DFT results

According to PET-MAD-S 1.6+D3(BJ) (machine-learned potential), trigonal ZnSnSe2 (P3m1) has a lowest zone-center optical phonon frequency (negative if imaginary) of 17.89 cm⁻¹.

According to rVV10, triclinic C7H9NO6S (P-1) (at 1 GPa) has a lowest zone-center optical phonon frequency (negative if imaginary) of 51.58 cm⁻¹.

At the HISS level, orthorhombic Ga3ZnTi2 (Cmmm) shows a lowest zone-center optical phonon frequency (negative if imaginary) of 134.8 cm⁻¹.

At the PET-MAD-S 1.6 (machine-learned potential) level, NaAlAs (C2/m) shows a lowest zone-center optical phonon frequency (negative if imaginary) of 73.42 cm⁻¹.

According to SevenNet-l3i5 (machine-learned potential), rhombohedral Ag3Co2 (R-3m) has a lowest zone-center optical phonon frequency (negative if imaginary) of 44.49 cm⁻¹.

According to rVV10, monoclinic C2As4O4Se3 (C2/c) has a lowest zone-center optical phonon frequency (negative if imaginary) of -40.78 cm⁻¹.

At the r²SCAN level, rhombohedral Ba4Se3 (R-3m) shows a lowest zone-center optical phonon frequency (negative if imaginary) of 31.67 cm⁻¹.

According to rVV10, triclinic C10H5FN2 (P-1) (at 1.5 GPa) has a lowest zone-center optical phonon frequency (negative if imaginary) of 53.21 cm⁻¹.

According to SOGGA, trigonal ordered In0.5Al2.5As2Bi (P3m1) has a lowest zone-center optical phonon frequency (negative if imaginary) of 14.02 cm⁻¹.

According to MACE-MPA-0 (machine-learned potential), Mn4NbPtC2 (Immm) has a lowest zone-center optical phonon frequency (negative if imaginary) of 39.88 cm⁻¹.

According to r²SCAN, TaAsSe (P4/nmm) has a lowest zone-center optical phonon frequency (negative if imaginary) of 48.10 cm⁻¹.

At the r²SCAN level, cubic RhFe7V4Si4 (P-43m) (remark: doubtful) shows a lowest zone-center optical phonon frequency (negative if imaginary) of -391.7 cm⁻¹.